MoLuN3 in C2/c, no. 15 was studied in r2SCAN, where its magnetization M equals 0.00 μB/atom.
Al8Sc3Lu in R3m, no. 160 was studied in r2SCAN, where its magnetization M equals 0.00 μB/atom.
Co2FeP3 in Pnma, no. 62 was studied in r2SCAN, where its magnetization M equals 0.00 μB/atom.
Within r²SCAN+rVV10, Y2CaTe4 in R-3m, no. 166 is found to have a magnetization M of 0.00 μB/atom.
CaHg2Cd2O5HCl in P6_3mc, no. 186 was studied in HSE06+D3, where its magnetization M equals 0.00 μB/atom.
Within r2SCAN, TiSnO3 in R3m is found to have a magnetization M of 0.00 μB/atom.
Within r2SCAN, CoVGe in Pnma, no. 62 is found to have a magnetization M of 0.00 μB/atom.
Within HSEsol, AlZnCd8Ag15Ge7Se32 in P1, no. 1 is found to have a magnetization M of 0.00 μB/atom.